[DFT-PBE] (10-10)-oriented hexagonal Cd2MgSe3 surface [#186], slab thickness = 3.8 Å: calculated E_g^dir = 2.022 eV
[PBE+D3(BJ)] In5GaSe6 [Cm]: calculated E_g^dir = 0.357 eV
[HSE06@PBE] (11-20)-oriented trigonal ordered Mg0.75Zn0.25O surface [#156], slab thickness = 4.9 Å: calculated E_g^dir = 3.902 eV
[DFT-PBE] SrSbBr [Fdd2] (remark: doubtful: the gap is so narrow that the bands may be crossed or inverted): calculated E_g^dir = 0.129 eV